DFT results

1. KRbS (P4$_{2}$/mmc): MN15-L hole effective mass m$_{h}$* harmonically averaged over directions 2.824 m_0
2. LaSH (P-6m2): GGA-PBEsol hole effective mass m$_{h}$* harmonically averaged over directions 0.403 m_0, Hill-averaged shear modulus G$_{H}$ 54.44 GPa, polycrystalline Young's modulus (Hill) 135.0 GPa, elastic modulus C$_{11}$ 171.4 GPa, elastic modulus C$_{12}$ 61.66 GPa
3. Mg$_{3}$Cd$_{3}$S$_{5}$Se (P3m1): TASK hole effective mass m$_{h}$* harmonically averaged over directions 0.704 m_0
4. CaHg$_{2}$Zn$_{2}$S$_{5}$ (R3m): MGGAC hole effective mass m$_{h}$* harmonically averaged over directions 0.547 m_0
5. orthorhombic RbLi₂F₃ (Immm): GGA-PBEsol (remark: doubtful) hole effective mass m$_{h}$* harmonically averaged over directions 2.205 m_0
6. BaPdO$_{3}$ (P6$_{3}$22): GGA-PBEsol hole effective mass m$_{h}$* harmonically averaged over directions 2.041 m_0, Hill-averaged shear modulus G$_{H}$ 34.50 GPa, polycrystalline Young's modulus (Hill) 91.97 GPa, elastic modulus C$_{11}$ 115.6 GPa, elastic modulus C$_{12}$ 71.08 GPa
7. In2ZnZrN4 (Pm): r²SCAN hole effective mass m$_{h}$* harmonically averaged over directions 0.444 m_0
8. Cs$_{2}$AuI (R-3m): r²SCAN (remark: doubtful) hole effective mass m$_{h}$* harmonically averaged over directions 1.709 m_0